First-principles data

According to rev-vdW-DF2, the reaction CH3I* → CH3* + I* on Ni/Si-terminated NiSi(010) (axes b < a < c) has a C-I distance in the transition state (breaking bond) of 2.49 Å, a magnitude of the transition state's imaginary frequency (rigid slab) of 248 cm-1, a net Bader charge on the adsorbate in the transition state of -0.06 e and a zero-point correction to the forward barrier of -0.06 eV.